DFT results

## CdI2-type silicon disulfide
GW (G0W0@PBE) results
calculated smallest direct gap: 3.011 eV

## BrClK$_2$ (R$\bar{3}$m), +1.5% [11$\bar{2}$0] uniaxial strain
GLLB-SC results
calculated smallest direct gap: 8.753 eV